Computed values

amorphous InGaZnO4 (cooled at 270 K/ps), O atom (bonded to 3 In at 2.03 to 2.28 Å), defect-free, quenched sample 8 by HSE06 on r²SCAN geometries (remark: such values missed their lab check; a learned potential made the glass) → ¹⁷O quadrupole coupling C_Q (eQV_zz/h) -3.73 MHz